Sn3HfS7Se in R3m, #160, Sb-on-Sn substitution (Sb_Sn), 1 of 12 replaced / DFT (PBEsol) / substitutional energy: 0.65 eV
HfScN2 in P4/mmm, #123, vanadium-on-Hf substitution, 1 of 8 replaced / hybrid DFT (HSE06) (remark: doubtful) / substitutional energy: 0.77 eV
GaBaP2O8 in P-3, #147, Sb-on-P substitution (Sb_P), 1 of 6 replaced / OFR2 (remark: doubtful: it includes the strain energy of another functional's geometry) / substitutional energy: 4.93 eV
GaMnGe in P4/nmm, #129, Re-on-Ge substitution (Re_Ge), 1 of 8 replaced / N12 (remark: doubtful: it includes the strain energy of another functional's geometry) / substitutional energy: 1.84 eV
ε-Fe3Ge, Cu-on-Ge substitution (Cu_Ge), 1 of 6 replaced / DFT (PBEsol) / substitutional energy: 0.85 eV
ordered In0.5Ga0.5As0.375Sb0.625 in P1, #1, S-on-As substitution (S_As) (site 2 of 2), 1 of 6 replaced / DFT-LDA (remark: doubtful) / substitutional energy: -0.45 eV
LuAlO3 (LuAP) in Imma, #74, In-on-Al substitution (In_Al), 1 of 8 replaced / DFT (r2SCAN) (remark: doubtful) / substitutional energy: 5.43 eV
ordered Sc0.375In0.375Ga0.25N in P2/m, #10, Mg-on-Ga substitution (Mg_Ga) (site 2 of 2), 1 of 4 replaced / PET-OMat-S (machine-learned potential) / substitutional energy: -1.44 eV
Mg2C3 in C2/m, N substituting for C (5-fold site), 1 in 36 / DFT (r2SCAN) / substitutional energy: -0.06 eV
InAg2Ho in Fm-3m, #225, Mg-on-In substitution (Mg_In), 1 of 8 replaced / MS0 (remark: doubtful: it includes the strain energy of another functional's geometry) / substitutional energy: -2.97 eV
Pd in Fm-3m, Sb substituting for Pd, 1 in 27 / r2SCAN+SOC (remark: doubtful: it includes the strain energy of another functional's geometry) / substitutional energy: -2.07 eV
Sc2SiTe in R-3m, #166, As-on-Si substitution (As_Si), 1 of 7 replaced / DFT (PBEsol) / substitutional energy: -1.80 eV
SnPb2STe2 in P-3m1, #164, N-on-S substitution (N_S), 1 of 4 replaced / PET-MAD-S 1.6 (machine-learned potential) / substitutional energy: 3.15 eV
tetragonal H6PNO4, Ge-on-P substitution (Ge_P), 1 of 4 replaced / hybrid DFT (HSE06) (remark: doubtful: it includes the strain energy of another functional's geometry) / substitutional energy: 5.05 eV
ordered In0.2Ga0.2Al0.6Sb in P1, #1, Tl-on-Al substitution (Tl_Al) (site 3 of 3), 1 of 9 replaced / MS0 (remark: doubtful: it includes the strain energy of another functional's geometry) / substitutional energy: 0.76 eV
Pd2Ge in P31m, #157, Bi-on-Pd substitution (Bi_Pd) (11-fold site), 1 of 18 replaced / DFT (PBEsol) / substitutional energy: 1.88 eV
B3 beryllium telluride, Cl-on-Te substitution (Cl_Te), 1 of 27 replaced / DFT (r2SCAN) (remark: doubtful) / substitutional energy: 1.36 eV
cooperite (platinum monosulfide), Cd-on-Pt substitution (Cd_Pt), 1 of 16 replaced / r2SCAN+rVV10 / substitutional energy: 0.14 eV
HfRh3B in Pm-3m, Zr substituting for Hf, 1 in 7 / DFT (PBEsol) / substitutional energy: 0.10 eV
fluorite-type In2Pt, Hf-on-In substitution (Hf_In), 1 of 16 replaced / SG4 (remark: doubtful) / substitutional energy: -0.55 eV
GaZr2Sb3 in P-4m2, #115, W-on-Zr substitution (W_Zr), 1 of 8 replaced / DFT (r2SCAN) / substitutional energy: 2.93 eV
Ni2HfSi2 in I4/mmm, #139, As-on-Si substitution (As_Si), 1 of 18 replaced / hybrid DFT (HSE06) / substitutional energy: 0.36 eV
Al4TaTi in I-4m2, #119, Ga-on-Al substitution (Ga_Al) (next to 8 Al and 4 Ti), 1 of 16 replaced / hybrid DFT (HSE06) (remark: doubtful: it includes the strain energy of another functional's geometry) / substitutional energy: -0.04 eV
haydeeite (MgH6Cu3O6Cl2), F-on-O substitution (F_O), 1 of 18 replaced / hybrid DFT (HSE06) / substitutional energy: 0.23 eV